Simulation summary

CdHg6Se5Te2 (R3m) by r2SCAN → density 7.489 g/cm³, mean distance to the nearest neighbour 2.704 Å, lattice constant a 4.451 Å, lattice constant c 76.23 Å, mean distance from the Cd site to its 4 nearest neighbours 2.754 Å
Au$_2$HgCl$_2$Br$_2$ (C2, monoclinic) by r2SCAN → density 6.750 g/cm³, mean distance to the nearest neighbour 2.400 Å, lattice constant a 8.286 Å, lattice constant b 13.09 Å, lattice constant c 4.076 Å, β of the conventional cell 113.3 °
ZrPb$_2$S$_5$Se (P3m1, trigonal) by r2SCAN+D3(BJ) → density 5.618 g/cm³, mean distance to the nearest neighbour 2.656 Å, lattice constant a 3.785 Å, lattice constant c 17.75 Å, mean distance from the Pb site to its 6 nearest neighbours 2.697 Å
A15 V$_3$Pb by r2SCAN → density 9.617 g/cm³, mean distance to the nearest neighbour 2.569 Å, lattice constant a 4.991 Å, mean distance from the Pb site to its 12 nearest neighbours 2.790 Å [measured: a = 4.937 Å (A15)]
BaCaSnF$_8$ (Cm, monoclinic) by r2SCAN → density 4.229 g/cm³, mean distance to the nearest neighbour 2.102 Å, lattice constant a 10.26 Å, lattice constant b 7.745 Å, lattice constant c 4.707 Å, β of the conventional cell 109.8 °
strontium monosilicide (Pnma, orthorhombic) by r2SCAN → density 3.484 g/cm³, mean distance to the nearest neighbour 2.867 Å, lattice constant a 8.908 Å, lattice constant b 4.046 Å, lattice constant c 6.121 Å, mean distance from the Sr site to its 7 nearest neighbours 3.305 Å [measured: SrSi (CrB type (CaSi isotype), Cmcm): density 3.39 g/cm³ (single crystal)]
ScRbGeCl6 (P312), -2.25% biaxial strain in the (10-10) plane by HSE06 → density 2.433 g/cm³, mean distance to the nearest neighbour 2.590 Å, shortest distance from Ge to its first shell of neighbours 2.596 Å, longest distance from Ge to its first shell of neighbours 2.764 Å, strain normal to the (10-10) plane 2.590 %
sodium cobalt oxide (P4/nmm, tetragonal) by HSE06 (remark: not the ground state) → density 3.727 g/cm³, mean distance to the nearest neighbour 1.937 Å, lattice constant a 3.654 Å, lattice constant c 7.604 Å, mean distance from the Na site to its 5 nearest neighbours 2.535 Å
Lu$_4$PAsBi$_2$ (P2/m, monoclinic) by r2SCAN → density 9.952 g/cm³, mean distance to the nearest neighbour 2.884 Å, lattice constant a 7.149 Å, lattice constant b 4.130 Å, lattice constant c 7.315 Å, β of the conventional cell 109.0 °
K$_2$YbCl$_4$ (I4/mmm, tetragonal) by r2SCAN → density 2.913 g/cm³, mean distance to the nearest neighbour 2.773 Å, lattice constant a 5.307 Å, lattice constant c 15.91 Å, mean distance from the K site to its 9 nearest neighbours 3.557 Å
Ca$_4$H$_7$F (P-43m, cubic) by r2SCAN → density 1.938 g/cm³, mean distance to the nearest neighbour 2.347 Å, lattice constant a 5.425 Å, mean distance from F to its 4 nearest neighbours 2.343 Å, mean distance from H to its 4 nearest neighbours 2.350 Å
Mn$_2$SnNi$_9$ (P-3m1, trigonal) by r2SCAN → density 8.973 g/cm³, mean distance to the nearest neighbour 2.511 Å, lattice constant a 5.094 Å, lattice constant c 6.232 Å, mean distance from the Sn site to its 12 nearest neighbours 2.571 Å
rhombohedral K2InBiI6 (R-3) by r2SCAN → density 4.059 g/cm³, mean distance to the nearest neighbour 3.221 Å, lattice constant a 8.754 Å, lattice constant c 21.51 Å, mean distance from the K site to its 9 nearest neighbours 4.057 Å
RbTlBa$_2$Br$_6$ (R3, rhombohedral) by r2SCAN → density 3.927 g/cm³, mean distance to the nearest neighbour 3.240 Å, lattice constant a 8.449 Å, lattice constant c 21.42 Å, mean distance from the Rb site to its 6 nearest neighbours 3.469 Å
SmGaSe$_2$ (Pm, monoclinic) by PBEsol → density 6.969 g/cm³, mean distance to the nearest neighbour 2.647 Å, lattice constant a 3.952 Å, lattice constant b 4.166 Å, lattice constant c 5.806 Å, β of the conventional cell 109.5 °
CaPbHfZrO$_6$ (Cm, monoclinic) by HSE06 → density 7.556 g/cm³, mean distance to the nearest neighbour 2.157 Å, lattice constant a 9.912 Å, lattice constant b 5.798 Å, lattice constant c 5.756 Å, β of the conventional cell 125.5 °
Ni$_4$AuIn$_3$ (P4/mmm, tetragonal) by r2SCAN → density 10.96 g/cm³, mean distance to the nearest neighbour 2.669 Å, lattice constant a 4.332 Å, lattice constant c 6.269 Å, mean distance from the In site to its first shell of neighbours 2.727 Å
Ba3Ti2Te6 (I4/mmm) by PBEsol → density 5.562 g/cm³, mean distance to the nearest neighbour 2.873 Å, lattice constant a 5.304 Å, lattice constant c 27.03 Å, mean distance from the Te site to its first shell of neighbours 2.700 Å
Ta$_2$Al$_3$Co$_3$ (C222, orthorhombic) by r2SCAN (remark: doubtful) → density 9.234 g/cm³, mean distance to the nearest neighbour 2.615 Å, lattice constant a 5.318 Å, lattice constant b 7.882 Å, lattice constant c 5.316 Å, mean distance from Al to its 12 nearest neighbours 2.708 Å
TlCdRhI6 (P312) by HSE06 → density 5.405 g/cm³, mean distance to the nearest neighbour 2.809 Å, lattice constant a 7.399 Å, lattice constant c 7.654 Å, mean distance from the I site to its 2 nearest neighbours 2.833 Å
ordered CdSe$_{0.5}$S$_{0.5}$ (P-4m2, tetragonal), 4 + 4 superlattice by r2SCAN → density 5.152 g/cm³, mean distance to the nearest neighbour 2.595 Å, lattice constant a 4.252 Å, lattice constant c 23.95 Å, mean distance from S to its 4 nearest neighbours 2.556 Å, mean distance from Se to its 4 nearest neighbours 2.646 Å
In$_4$Sb$_2$S$_3$ (P-3m1, trigonal) by r2SCAN+D3(BJ) → density 5.953 g/cm³, mean distance to the nearest neighbour 2.731 Å, lattice constant a 3.957 Å, lattice constant c 16.44 Å, mean distance from the In site to its first shell of neighbours 2.770 Å
SnSi$_2$ (Imm2, orthorhombic) by r2SCAN → density 3.934 g/cm³, mean distance to the nearest neighbour 2.439 Å, lattice constant a 4.106 Å, lattice constant b 12.33 Å, lattice constant c 5.833 Å, mean distance from the Sn site to its 4 nearest neighbours 2.590 Å
ordered Rh$_3$As$_{0.5}$P$_{1.5}$ (Fmm2, orthorhombic) by r2SCAN → density 9.153 g/cm³, mean distance to the nearest neighbour 2.330 Å, lattice constant a 6.650 Å, lattice constant b 6.848 Å, lattice constant c 12.51 Å, mean distance from P to its 7 nearest neighbours 2.405 Å